crystal, system, functional, remark, result
otherwise hydrogen-terminated Si(110) surface, "reaction Br* + H* → HBr(g) (recombinative desorption) at two bonded surface atoms (Si-Br and Ge-H), 1.25 nm² cell", r2SCAN+rVV10, -, zero-point energy difference between transition state and initial state -0.07 eV; zero-point energy correction to the reaction energy to the separated products -0.09 eV
H-terminated Si(111) (one H per surface Si atom), "etch step (*Si)GeCl3 + HCl(g) → *SiH + GeCl4(g) (HCl breaking the last Ge-Si back bond), 1.15 nm² cell", r2SCAN+rVV10, -, "ZPE correction to the activation energy from the adsorbed state -0.09 eV; ZPE correction to the transition-state energy relative to the separated reactants -0.06 eV; change in zero-point energy upon adsorption, before reaction 0.03 eV; zero-point contribution to ΔE_rxn from separated reactants to separated products 0.04 eV"
Ge(100)(2×1) with two H atoms per dimer (one on each Ge), "etch step (*Ge)2(*GeH)GeF + HF(g) → (*Ge)(*GeH)GeF2 + *GeH (HF breaking the Ge-Ge back bond), 1.28 nm² cell", r2SCAN+rVV10, -, "ZPE correction to the activation energy from the adsorbed state -0.14 eV; ZPE correction to the transition-state energy relative to the separated reactants -0.06 eV; change in zero-point energy upon adsorption, before reaction 0.08 eV; ZPE correction to ΔE_rxn (product relative to separated reactants) 0.00 eV"
Ru(0001) with 1.0 O per nm² on its terrace, "etch step *RuO3 + *O → RuO4(g) (the Ru is an adatom, and takes O from the terrace), 1.01 nm² cell", r2SCAN+rVV10, the saddle may be that of another motion, ΔZPE‡ -0.06 eV
otherwise clean silicon (001)-2×1 surface with one phosphorus atom just beneath the site, "reaction SiH2Cl* → SiHCl* + H* (decomposition of an adsorbed fragment; the group's H moves to a surface Si atom that is three or more bonds from its site, and its Si atom bonds to a surface Si atom that is two bonds from its site) at the two atoms of one dimer (Si-SiH2Cl and Si-Cl), 2.36 nm² cell", r2SCAN+rVV10, a bare dimer is flat rather than buckled in some state; its electronic state is in doubt, zero-point energy difference between transition state and initial state -0.10 eV; zero-point energy correction to the reaction energy 0.01 eV
α-cristobalite SiO₂(101) with single silanols (one OH per surface Si) at 4.9 per nm², "reaction O-SiH3* + O3 → O-SiH2(OOOH)* (oxidant's insertion; following O-H* + SiH3(NiPr2) → O-SiH3* + HNiPr2; the grafted Si is bonded to one O of the surface), 1.63 nm² cell", r2SCAN+rVV10, -, "zero-point energy correction to the activation energy from the adsorbed state -0.10 eV; zero-point energy correction to the transition-state energy relative to the separated reactants -0.07 eV; change in zero-point energy on adsorption, before reaction 0.02 eV; ZPE(product) − ZPE(separated reactants) 0.20 eV"
"GaN(0001), with three Cl for every four top Ga atoms", "etch step *GaCl + *N + HF(g) + HF(g) → *GaCl-F + *N-H + HF(g) (HF splitting its H-F bond over GaCl and N, with a second HF as the proton's relay), at a site where one N atom starts bonded to Ga at 1.93, Ga at 1.94, Ga at 1.95, Ga at 1.98 Å, 1.05 nm² cell", r2SCAN+rVV10, other bonds change too; the polar slab has an unscreened field; the saddle covers only a later part of the step, "zero-point correction to the activation barrier from the adsorbed state -0.04 eV; zero-point energy correction to the transition-state energy, relative to the separated reactants 0.04 eV"
(0001) surface of β-Si₃N₄ covered by 6.0 NH₂ and 6.0 NH per nm², "reaction N-H* + AlCl3 → N-AlCl2* + HCl (first ligand exchange), 1.50 nm² cell", r2SCAN+rVV10, the saddle may be that of another motion, zero-point energy correction to the activation energy from the adsorbed state -0.12 eV; zero-point energy correction to the transition-state energy relative to the separated reactants -0.09 eV
amorphous InGaZnO₄ surface bearing 6.9 OH per square nanometre, "etch step HF(g) → F (on 1 Ga) + H (on 1 O) (HF splitting its H-F bond, starting over Ga and O), 1.16 nm² cell", r2SCAN+rVV10, "one patch of a glass that a learned potential made; the surface is metastable, as it has a lower form", "zero-point correction to the activation barrier from the adsorbed state -0.06 eV; zero-point energy correction to the transition-state energy, relative to the separated reactants 0.02 eV; ZPVE correction to the adsorption energy before reaction 0.07 eV; ZPVE correction to ΔE_rxn (product relative to separated reactants) 0.11 eV"
otherwise H-passivated 4H-SiC(0001) surface with bilayer-high steps, "reaction C2H4(g) → C2H4* (addition to dangling bonds; one C atom bonds to each site) at two neighbouring atoms of a step's edge (bare C and bare C), 2.62 nm² cell", r2SCAN+rVV10, a structure isn't fully relaxed; its electronic state is in doubt, zero-point energy correction to the activation energy from the adsorbed state 0.00 eV; zero-point energy correction to the transition-state energy relative to the separated reactants 0.04 eV
clean α-Al₂O₃(0001), "etch step CH3Cl(g) → CH3 (on 1 O) + Cl (on 1 Al) (CH3Cl breaking its C-Cl bond), 1.37 nm² cell", r2SCAN+rVV10, -, "zero-point correction to the activation barrier from the adsorbed state -0.02 eV; zero-point energy correction to the transition-state energy, relative to the separated reactants 0.03 eV; ZPVE correction to the adsorption energy before reaction 0.05 eV; ZPVE correction to ΔE_rxn (product relative to separated reactants) 0.09 eV"
clean (100) surface of TiN, "reaction SiH(NMe2)3 → SiH(NMe2)2* + NMe2* (dissociative adsorption), 1.16 nm² cell", r2SCAN+rVV10, its electronic state is in doubt, "zero-point energy correction to the activation energy from the adsorbed state -0.01 eV; zero-point energy correction to the transition-state energy relative to the separated reactants -0.03 eV; change in zero-point energy on adsorption, before reaction -0.02 eV; ZPE(product) − ZPE(separated reactants) -0.01 eV"
"otherwise clean Si0.75Ge0.25(001)-2×1, strained to the lattice of Si (−1.0%)", "reaction H* + H* → H2(g) (recombinative desorption) at neighbouring atoms of two dimers in one row (Si-H and Ge-H), 2.36 nm² cell", r2SCAN+rVV10, one random arrangement of the alloy, zero-point energy difference between transition state and initial state -0.12 eV; zero-point energy correction to the reaction energy to the separated products -0.15 eV
bare GaAs(110), "reaction Zn(CH3)2(g) → ZnCH3* + CH3* (dissociative adsorption; ZnCH3 goes to the As atom and CH3 to the Ga atom) at two bonded surface atoms (bare Ga and bare As), 1.35 nm² cell", r2SCAN+rVV10, -, "zero-point energy correction to the activation energy from the adsorbed state 0.00 eV; zero-point energy correction to the transition-state energy relative to the separated reactants 0.03 eV; change in zero-point energy on adsorption, before reaction 0.03 eV; ZPE(product) − ZPE(separated reactants) 0.06 eV"
Ta(110) with 3.3×10¹⁴ Br/cm² on its terrace, "etch step *TaBr3 + *Br → TaBr4(g) (the Ta is an adatom, and takes Br from the terrace), 1.23 nm² cell", r2SCAN+rVV10, a structure isn't fully relaxed; its electronic state is in doubt; the saddle may be that of another motion, ΔZPE‡ -0.01 eV
α-AlF3(01-12) with one added AlF3 unit, "ligand transfer F* + BCl3 → Cl* + BFCl2, which hands Cl to the added Al atom (originally bonded to 5 F), 1.92 nm² cell", r2SCAN+rVV10, -, "zero-point correction to the activation barrier from the adsorbed state -0.02 eV; zero-point energy correction to the transition-state energy, relative to the separated reactants 0.01 eV; ZPVE correction to the adsorption energy before reaction 0.03 eV; zero-point vibrational energy correction to the overall reaction energy, separated reactants to separated products 0.01 eV"
fluorinated monoclinic HfO₂(1̄11) surface at a F coverage of 18.3 nm⁻², "ligand transfer F* + BCl3 → Cl* + BFCl2, which hands Cl to a top Hf atom (originally bonded to 5 F and 3 O; already with 2 Cl in place of as many F; already 2.8 Å from its original site), 1.31 nm² cell", r2SCAN+rVV10, "other bonds change too; the starting surface has a lower form; the surface is metastable, as it has a lower form", "zero-point correction to the activation barrier from the adsorbed state -0.01 eV; zero-point vibrational energy correction to the overall reaction energy, separated reactants to separated products 0.02 eV"